Computed values

Ba1 Bi3 Sb3 Sr1 (P-4m2) | MACE-MPA-0 (machine-learned potential) (remark: doubtful: the cell and its end members may not have kept one structure) | energy of mixing from BaSrBi6 and BaSrSb6 in the P4/mmm structure: 2.457 meV/atom